Task: estimate the r2SCAN result for the HfTa3C2 (20-21) surface in P-3m1, No. 164.
Answer: surface energy 2.47 J/m^2

Q: What does r2SCAN give for the (100) surface of Mo3Ir5 in Amm2?
A: The surface energy is 2.73 J/m^2.

Q: What does r2SCAN give for the ZrTi2Ge (001) surface in P42/n, No. 86?
A: The surface energy is 1.89 J/m^2.

Task: estimate the r2SCAN result for the ThCo2Al5 (100) surface in Immm, No. 71 (non-spin-polarized).
Answer: surface energy 1.80 J/m^2

Q: What does r2SCAN give for the MAX-phase Nb2GeC (10-10) surface?
A: The surface energy is 1.91 J/m^2.

Q: What does r²SCAN+U give for the beta′-MoO3 (10-1) surface (remark: perhaps lowered by a distortion)?
A: The surface energy is 0.50 J/m^2.

Task: estimate the r²SCAN+rVV10 result for the Zn2Sn2As3P (100) surface in C2, No. 5.
Answer: surface energy 0.88 J/m^2

Q: What does r2SCAN give for the (1-10) surface of ScIn24Al7N32 in P1?
A: The surface energy is 1.56 J/m^2.

Q: What does r²SCAN+rVV10 give for the CsZnPO4 (010) surface in Pna21, No. 33?
A: The surface energy is 0.64 J/m^2.

Q: What does r²SCAN+rVV10 give for the La2Zn5Al (211) surface in Amm2, No. 38?
A: The surface energy is 1.24 J/m^2.

Task: estimate the r2SCAN result for the Au (331) surface in Fm-3m, No. 225.
Answer: surface energy 1.00 J/m^2
In experiments on Au (Fm-3m), the mean surface energy is 1.41 J/m² (near melting point).

Q: What does r²SCAN+rVV10 give for the (101) surface of RbAu2Bi4 in P42/mnm?
A: The surface energy is 0.49 J/m^2.

Task: estimate the r2SCAN result for the TiPdCu2 (100) surface in Pmmn, No. 59.
Answer: surface energy 1.81 J/m^2

Q: What does PBEsol give for the Sc4V23FeGe24 (010) surface in C2, No. 5?
A: The surface energy is 1.79 J/m^2.

Task: estimate the r2SCAN result for the Ho2RuIr3 (20-21) surface in P63/mmc, No. 194.
Answer: surface energy 2.26 J/m^2

Q: What does r2SCAN give for the Ti2VO5 (001) surface in C2/c, No. 15?
A: The surface energy is 1.36 J/m^2.

Q: What does r2SCAN give for the Y16VRh15 (111) surface in Fm-3m, No. 225?
A: The surface energy is 1.46 J/m^2.

Task: estimate the PBEsol result for the (011) surface of La8V7WO32 in P1 (remark: may be polar).
Answer: surface energy 0.50 J/m^2

Q: What does r2SCAN give for the Y3Zr5N8 (01-12) surface in R-3m, No. 166?
A: The surface energy is 1.40 J/m^2.

Q: What does r2SCAN give for the Sc4Te5 (201) surface in C2/m, No. 12?
A: The surface energy is 0.36 J/m^2.

Q: What does r²SCAN+rVV10 give for the ordered CdSe0.2S0.8 (530) surface in Cmc21, No. 36?
A: The surface energy is 0.52 J/m^2.

Task: estimate the r2SCAN result for the Cu18Sc17TiO36 (10-10) surface in P-3m1, No. 164.
Answer: surface energy 0.92 J/m^2

Q: What does r2SCAN give for the (01-15) surface of Ca2Pd3Ge in R-3m?
A: The surface energy is 1.03 J/m^2.

Task: estimate the r2SCAN result for the (100) surface of Sr5Ti2N6 in P-1.
Answer: surface energy 0.89 J/m^2